DFT results

According to r²SCAN+rVV10, an MFM capacitor at V = 0 (film: Pca21 ZrO2 (001), both electrodes: W (110)) (t = 10 cation planes, W (bcc) strained to film, abrupt, single-domain, P relative to Fm-3m fluorite) (remark: not checked against measurements) has a lower principal strain of the electrode to fit the film (positive if tensile) of 0.8 % and a higher principal strain of the electrode to fit the film (positive if tensile) of 2.6 %. At the r²SCAN+rVV10 level, a polar tetragonal (P4mm) PbZr0.5Ti0.5O3(001) slab between the (001) faces of two short-circuited aluminum electrodes (16 cation planes thick, ending in (Zr,Ti)O2 below and PbO above, ordered alloy, fcc Al strained to fit the film, abrupt single-domain model) (remark: not checked against measurements) shows a lower principal strain of the electrode to fit the film (positive if tensile) of 0.1 % and a higher principal strain of the electrode to fit the film (positive if tensile) of 0.1 %. At the r²SCAN+rVV10 level, a shorted capacitor of polar (Pca21) HfO2 (111) between Ru(0001) electrodes (8 cation planes thick, hcp Ru strained to fit the film, abrupt single-domain model, polarization counted from cubic fluorite) (remark: not checked against measurements) shows a lower principal strain of the electrode to fit the film (positive if tensile) of -0.5 % and a higher principal strain of the electrode to fit the film (positive if tensile) of 2.1 %.